Computed values

compound & space group & method & mixing energy relative to CsI2F and CsBr2F in the P4/mmm structure [meV/atom] \\
\hline
tetragonal Br1 Cs1 F1 I1 & I4/mmm, #139 & DFT (LDA) & -9.659 \\